With RPBE//rev-vdW-DF2, we obtain for the reaction SiBr3CH3* → SiBr3* + CH3* on Si/Ti-terminated C54-TiSi2(131) (axes a < b < c) (remark: not checked against measurements) a Δ_rE for separately adsorbed species of -0.80 eV.